Task: estimate the r²SCAN result for a Ga atom (bonded to 4 O; 3.19 Å from the defect) at an O vacancy holding one H (charge +1; as H on metal; the missing O was bonded to 2 Ga and 1 Zn; nearest metals Ga at 1.9 Å, Zn at 2.0 Å, Ga at 2.5 Å, Ga at 2.5 Å and Zn at 3.5 Å) in amorphous Ga-Zn-O with Ga:Zn = 2:1 (remark: such values missed their lab check; a learned potential made the glass; includes a lasting rearrangement of the glass).
Answer: quadrupole interaction constant C_Q of the ⁷¹Ga nucleus 18.4 MHz and asymmetry parameter of the nuclear quadrupole interaction 0.29

Task: estimate the LAK on r²SCAN geometries result for a Ga atom (bonded to 4 O; 3.95 Å from the defect) at an O vacancy holding one H (charge +1; as H on metal; the missing O was bonded to 3 Ga; nearest metals Ga at 1.7 Å, Ga at 1.9 Å, Ga at 2.8 Å, Ga at 2.9 Å and Ga at 3.2 Å) in amorphous-phase Ga2O3 (remark: such values missed their lab check; a learned potential made the glass).
Answer: quadrupole interaction constant C_Q of the ⁷¹Ga nucleus 17.2 MHz

Task: estimate the r²SCAN result for a Ga atom (bonded to 5 O; 3.12 Å from the defect) at interstitial H (charge -1; as H on metal; nearest metals Ga at 1.6 Å, Ga at 1.7 Å, Ga at 2.7 Å, Ga at 3.1 Å and Ga at 3.1 Å) in amorphous In-Ga-O with In:Ga = 1:5 (remark: such values missed their lab check; a learned potential made the glass; usually not the lowest form at this charge).
Answer: quadrupole interaction constant C_Q of the ⁷¹Ga nucleus -14.4 MHz and asymmetry parameter of the nuclear quadrupole interaction 0.61